r2SCAN with the RPA's correction run on orthorhombic YNi4Al (No. 65) finished: mean energy of a set of vacancies with the RPA's correction = 1.59 eV
r2SCAN with the RPA's correction run on cubic Pt3Cd (No. 221) finished: mean energy of a set of vacancies with the RPA's correction = 1.29 eV
r2SCAN with the RPA's correction run on FeSi-type TcSi finished: mean energy of a set of vacancies with the RPA's correction = 2.18 eV
r2SCAN with the RPA's correction run on tetragonal MgAg2Au (No. 139) finished: mean energy of a set of vacancies with the RPA's correction = 1.10 eV
r2SCAN with the RPA's correction run on tetragonal TiMo7 (No. 123) finished: mean energy of a set of vacancies with the RPA's correction = 3.73 eV
the RPA on a set of vacancies (on r2SCAN's orbitals, as a correction to LDA) run on potarite (PdHg) (P4/mmm) finished: mean energy of a set of vacancies with the RPA's correction = 0.70 eV
r2SCAN with the RPA's correction run on hexagonal LaPt3Al2 (No. 191) finished: mean energy of a set of vacancies with the RPA's correction = 1.41 eV
r2SCAN with the RPA's correction run on alpha-ThSi2-type lanthanum disilicide (No. 141) finished: mean energy of a set of vacancies with the RPA's correction = 0.75 eV